Simulation summary

When a (001) slab of orthorhombic LiCaSb (Pnma) (film 12.3 angstroms in thickness) is calculated with PBEsol, the share of 589 nm light that the free film absorbs is 11.25 % and the share of 193 nm light that the free film absorbs is 12.46 %.

When a (100) film of Rb2AuCuTe2 (about 8 Å thick (on the ordered crystal's own axes)) is calculated with TASK (remark: doubtful), the share of 589 nm light that the free film absorbs is 0.956 %.

When an atomically thin sheet of monoclinic HgPH$_{3}$ (P2$_{1}$/m) (N = 3 layers) is calculated with r2SCAN+rVV10, the share of 589 nm light that the free film absorbs is 0.000 % and the share of 193 nm light that the free film absorbs is 12.58 %.

When a (001) slab of rock salt potassium bromide (film 9.8 angstroms in thickness) is calculated with HSE06, the share of 589 nm light that the free film absorbs is 0.000 % and the share of 193 nm light that the free film absorbs is 2.277 %.

We ran r2SCAN on a (100) slab of monoclinic lead metastannate (C2/m) (film 6.3 angstroms in thickness) and found that its share of 589 nm light that the free film absorbs is 0.000 % and its share of 193 nm light that the free film absorbs is 9.830 %.

When the (100) surface of HgS (Pmn21) (3.8 Å film) is calculated with HSEsol, the share of 589 nm light that the free film absorbs is 2.130 % and the share of 193 nm light that the free film absorbs is 8.955 %.

When a (11$\bar{2}$0) slab of hexagonal ScAgSn (P$\bar{6}$m2) (film 7.0 angstroms in thickness) is calculated with r2SCAN, the share of 589 nm light that the free film absorbs is 11.83 % and the share of 193 nm light that the free film absorbs is 8.211 %.